transition-state theory on optB88-vdW//r2SCAN+rVV10 gives HfI4 adsorbed on a full inhibitor layer of acetic acid (bound by AcOH + OH* → C2H3O2* + H2O; 3.4 per nm²) on amorphous SiO2 with 4.1 OH per nm² (1.45 nm² cell, gas at 10 Pa) (remark: not checked against measurements; one patch of a glass that a learned potential made; the slab has a lower form; with estimated vibrations) a base-10 logarithm of the equilibrium fractional coverage of the intact adsorbate at 250 °C, without reactions of -0.2.